LC-ωPBE-D3(BJ)/SMD//B3LYP-D4 predicts that the aqueous cleavage of the Si-O bond of Si(NH2)(OH)2-OSiH3 (a cluster model of silicon oxynitride) by H3PO4 with H3O⁺ (3 further explicit waters, etchant at 1 mol/L, its parts already together, an alternative to the lowest path found, associative path) (remark: this method missed its lab check) has a free energy of activation ΔG_act (25 °C, max. rise from reactants or any prior minimum) of 54.2 kJ mol⁻¹. ωB97M-V//r2SCAN+rVV10 predicts that a neutral Y atom on Ga's site in GaN(000-1) surface with hydrogen adatoms (0.75 ML H coverage, 1.05 nm² surface cell) (remark: r2SCAN+rVV10 missed its lab check; includes a rearrangement of the surface) has a segregation energy from the sixth to the fourth atomic layer, negative if favourable of -0.29 eV.